Computed values

## Al₃Sc (space group Pm3̄m, cubic), L12 structure, in shear on (110) along [1-10], other stresses relaxed
r2SCAN results
distance between the Al-Sc neighbours that the load stretches most (at 0% shear strain): 2.887 Å
distance between the Al-Sc neighbours that the load stretches most (at 1.4% shear strain): 2.897 Å
distance between the Al-Sc neighbours that the load stretches most (at 3.5% shear strain): 2.914 Å
distance between the Al-Sc neighbours that the load stretches most (at 7% shear strain): 2.943 Å
distance between the Al-Sc neighbours that the load stretches most (at 10.5% shear strain): 2.974 Å
distance between the Al-Sc neighbours that the load stretches most (at 14% shear strain): 3.008 Å